| compound | space group | theory | magnetization M [μ_B/atom] |
|---|---|---|---|
| LaMo3(BO3)4 | R32 | r2SCAN+U | 0.00 |
| CoCs₂Se₂ | #72 | r2SCAN+rVV10 | 0.00 |
| VCu₂O₅ | #58 | DFT-r2SCAN | 0.00 |
| RhSrTeO₆ | #149 | DFT-r2SCAN | 0.11 |